Calculated properties

Crystal; Space group; Case; Method; Cell volume per atom [A^3/atom]
SnPtTe4; P2/m; -2% biaxial strain in the (010) plane; DFT (LDA); 26.2
ZrTiCN; P4/mmm; uniaxial strain ∥ [100]: +1.5%; DFT-r2SCAN; 11.5